DFT results

According to r2SCAN+rVV10, the triclinic CaGe$_2$O$_5$ (010)/cubic MgSe (100) interface has a work of separation of 0.83 J/m², a shortest distance across of 1.95 Å and an interface dipole of -0.16 eV.
At the r2SCAN+rVV10 level, the rhombohedral HgIn (01$\bar{1}$2)/hexagonal MoSe$_2$ (0001) interface (remark: this method failed a lab check: work of separation) shows a work of separation of 0.46 J/m².
According to r2SCAN+rVV10, P-6m2 WN(0001) on C2/m Lu2Si2O7(110) (remark: this method failed a lab check: work of separation) has a work of separation of 1.74 J/m².
At the r2SCAN+rVV10 level, the hexagonal C (0001)/cubic GaP (110) interface (remark: this method failed a lab check: work of separation) shows a work of separation of 0.26 J/m².
At the r2SCAN+rVV10 level, Sb (0001)/FeB-type ZrSi (210) shows a work of separation of 1.02 J/m², a work of adhesion (at most twice the metal's surface energy) of 0.60 J/m², a contact angle of 0 degrees and a spacing of 2.31 Å.
At the r2SCAN+rVV10 level, Fm-3m Cu(111) on R-3m MgB9N(0001) (remark: this method failed a lab check: work of separation) shows a work of separation of 2.83 J/m².
At the r2SCAN+rVV10 level, the trigonal Ta$_2$C (0001)/rhombohedral KPrS$_2$ (0001) interface (remark: this method failed a lab check: work of separation) shows a work of separation of 0.31 J/m².
At the r2SCAN+rVV10 level, the trigonal Te (10$\bar{1}$0)/rhombohedral SrNiF$_6$ (11$\bar{2}$0) interface shows a work of separation of 0.49 J/m², a shortest distance across of 2.70 Å and an interface dipole of -2.67 eV.
At the r2SCAN+rVV10 level, Pm-3m HfRu(110) on I41/amd Sn(101) shows a work of separation of 2.74 J/m², a shortest distance across of 2.80 Å and a contact potential of 0.39 eV.
According to r2SCAN+rVV10, P63/mmc La(0001) on Cmcm CaSO4(001) (remark: this method failed a lab check: work of separation) has a work of separation of 0.65 J/m².
According to r2SCAN+rVV10, the rutile RuO$_2$ (100)/β-Ba$_2$TiO$_4$ (10$\bar{1}$) interface (remark: this method failed a lab check: work of separation) has a work of separation of 1.38 J/m².
At the r2SCAN+rVV10 level, the monoclinic Pd$_7$Se$_2$ (100)/hexagonal WS$_2$ (0001) interface (remark: this method failed a lab check: work of separation) shows a work of separation of 0.87 J/m².